DFT results

PET-OMat-S (machine-learned potential) gives CdHgSeTe (P3m1) (remark: without LO-TO splitting) a top optical phonon of 161 cm⁻¹. PET-MAD-S 1.6 (machine-learned potential) predicts that NaSr2SiI (P4mm) has a volume of 42 Å³ per atom. PET-MAD-S 1.6 (machine-learned potential) gives an ultrathin sheet of ordered GeS0.5Se0.5 (remark: doubtful: it relaxed to a cell whose proportions differ from the given one's by over 8%) a lowest optical phonon at the zone centre (negative if imaginary) of 88.57 cm⁻¹. PBE+U predicts that B2FMnO4 (P3_2) has a largest spin moment on one atom of 3.920 μB. DFT (PBE) gives L11 PtPd (R-3m) (-3% biaxial strain in the (0001) plane) a volume of 15 Å³ per atom. PBE+D3(BJ) predicts that TaTe4Ti (P-3m1) ([11-20] axis strained uniaxially by -1.5%) has a mean transverse strain of 0.381 %. PW91 predicts that CrFeO3 (R32) has a largest spin moment on one atom of 3.791 μB. GFN1-xTB (tight binding) gives alpha-Sn an energy relative to the β-tin structure of 642.4 meV/atom.